At the r²SCANh level, Ca1 Nb8 O28 Sn7 (No. 5) shows a calculated band gap with spin-orbit coupling of 2.75 eV, a density of 5.51 g/cm³ and an energy above competing phases of 116 meV/atom. According to HSEsol, Ca1 Mg3 Te16 Zn12 (No. 119) has a calculated band gap with spin-orbit coupling of 2.01 eV, a density of 5.13 g/cm³ and an energy above competing phases of 46 meV/atom. At the HSE level, O15 Pb5 Ti1 Zr4 (No. 8) shows a calculated band gap with spin-orbit coupling of 3.75 eV. At the HSEsol level, CaCd3Zn8Te12 (P1) shows a calculated band gap with spin-orbit coupling of 1.71 eV, a density of 5.52 g/cm³ and an energy above competing phases of 47 meV/atom. According to r²SCANh, Ge1 O32 Si7 Zn16 (No. 8) has a calculated band gap with spin-orbit coupling of 4.26 eV, a density of 4.37 g/cm³ and an energy above competing phases of 19 meV/atom. According to HSEsol, Cd16 S7 Se16 Te1 Zn8 (No. 6) has a calculated band gap with spin-orbit coupling of 1.71 eV, a density of 5.43 g/cm³ and an energy above competing phases of 26 meV/atom. According to r²SCANh, Ge1 Nb16 O32 Sr7 (No. 8) has a calculated band gap with spin-orbit coupling of 0.69 eV, a density of 6.01 g/cm³ and an energy above competing phases of 53 meV/atom. At the r²SCANh level, Ba8 Nb15 O48 Sb1 (No. 8) shows a calculated band gap with spin-orbit coupling of 3.57 eV, a density of 5.61 g/cm³ and an energy above competing phases of 26 meV/atom. At the r²SCANh level, C27 Hf1 Si26 (No. 216) shows a calculated band gap with spin-orbit coupling of 2.32 eV, a density of 3.62 g/cm³ and an energy above competing phases of 65 meV/atom. According to HSE, Nb15 O64 Sb1 Sr24 (No. 160) has a calculated band gap with spin-orbit coupling of 5.53 eV. At the r²SCAN+U level, Y16Mo15O48Se (P-1) shows a calculated band gap with spin-orbit coupling of 0.96 eV. According to HSEsol, Bi7 Cl40 In1 K16 (No. 8) has a calculated band gap with spin-orbit coupling of 3.61 eV, a density of 3.50 g/cm³ and an energy above competing phases of 7 meV/atom.